Simulation summary

We ran r²SCAN on Os on Ga's site in zinc-blende GaAs [F-43m] (charge +1, atom: Ga with 4 As at 2.44 to 2.50 Å, 4.0 Å from the defect) and found that its QTAIM atomic charge of Ga in the ground state is 0.65 e and its defect-induced change in the Bader charge on gallium is -0.02 e.
We ran r²SCAN on the point defect Sb_Ga in zinc-blende GaP (N↑ − N↓ equivalent to 0 μB at q = +2 and 1 μB at q = +1) (remark: this method missed its lab check) and found that its transition level ε(+2/+1) measured from the VBM is 0.72 eV and its transition level ε(+2/+1) measured down from the CBM is 1.13 eV.